Computed values

C$_{12}$H$_9$ClN$_4$O$_6$ [#4]; HSE06; theoretical band gap 2.87 eV
Ag1 Sb4 Se7 [#164]; r2SCAN+rVV10; mean Bader atomic volume of silver 18.4 Å3; mean Bader atomic volume of antimony 21.9 Å3; mean Bader atomic volume of selenium 29.1 Å3
In3 Se1 [#74]; r2SCAN+rVV10; Re(ε) at 633 nm -3.2; imaginary dielectric function ε$_2$(633 nm) 22
Hf1 Ni4 Sb4 Ti2 [#121]; r2SCAN; VB1–VB2 splitting 0.00 eV